[PET-OMat-S (machine-learned potential)] CuBiS2 (space group Pnma), (010) surface, 9.7 Å film: surface energy = 0.33 J/m2
[PBEsol] ordered Cd₀.₂Zn₀.₈S₀.₈Te₀.₂ (space group Cm): calculated gap between filled and empty levels = 0.036 eV
[LDA] AlGaNAs(112̄0) slab (space group P3m1), thickness t = 5.3 Å (remark: doubtful: it includes the strain energy of another functional's geometry): surface energy = 0.57 J/m2
[PBEsol+D3] Mg3ZnS4 (space group R-3m), (11-20) surface, 5.5 Å film: ionization potential = 4.29 eV
[LDA] AlInS₃ (space group P6₃/mmc): volume = 20.0 Å³/atom
[optB88-vdW] TaS2, neutral Ta vacancy in a sheet, 36-atom cell: work function = 5.40 eV
[PBEsol] Al₂TaTi(110) slab (space group Pmmm), thickness t = 4.6 Å: mean distance to the nearest neighbour = 2.738 Å, distance between the film's outermost nuclei = 2.599 Å, shortest distance between two atoms = 2.623 Å
[PBEsol] zincblende gallium(III) nitride(110) slab (space group F4̄3m), thickness t = 6.4 Å: ionization potential = 5.85 eV [measured: GaN (P63mc): ionisation energy 7.5 eV (p-type; sum of electron affinity and band gap)]
[HSE06@PBE] monoclinic HfO2 (space group P21/c), (001) surface, 13.2 Å film: electron affinity = 2.77 eV [measured: HfO2 (phase not stated): electron affinity 2.5 eV]
[MACE-MPA-0 (machine-learned potential)] ordered Ge₀.₅Si₀.₅C (space group P6₃mc), neutral O at an interstitial site (Oᵢ), relative to the pure elements, supercell of 32 atoms: formation energy = 1.16 eV
[rev-vdW-DF2] alpha-SnSe (space group Pnma) (remark: doubtful: differences from other cells or methods may come from unequal k-meshes, smearings or other settings): electron effective mass = 0.15 m_e
[PBEsol] Ti2ZrSnO8 (space group I-4) (remark: doubtful): hole mass (harmonic mean over directions) = 2.832 m_e
[SevenNet-0+D3(BJ) (machine-learned potential)] Li8CeO6 (space group R-3), neutral O vacancy, 30-atom cell, from the pure elements: formation energy = 6.20 eV
[r²SCAN] PbI2, Bi substituting for Pb in a sheet, 1 in 12: electron affinity = 3.78 eV
[revPBE] AlCu (space group R-3m): density of states within about 0.2 eV of the Fermi level = 0.304 states/eV per atom, mean Fermi velocity = 9.716 10⁵ m/s
[optB88-vdW] Ni2GeSi (space group Pmn21), (100) surface, 10.2 Å film: surface energy = 1.79 J/m2